DFT results

compound; space group; case; theory; remark; result
AgCrMo3O8; Cm; -; PBE+U; -; formation enthalpy -1.78 eV atom⁻¹
V2TaMoSi4; Pmm2; -; SevenNet-l3i5 (machine-learned potential); doubtful: it relaxed to a cell whose proportions differ from the given one's by over 8%; "Hill shear modulus 69.28 GPa; Hill Young's modulus EH 184.6 GPa"
Mg14VGa; Amm2; -; PET-OMat-S (machine-learned potential); -; formation enthalpy 0.05 eV atom⁻¹
Hf2TaNbN4; P-6m2; P-6m2 order with 20% unlike pairs; PBEsol; -; calculated VBM–CBM gap 0.00 eV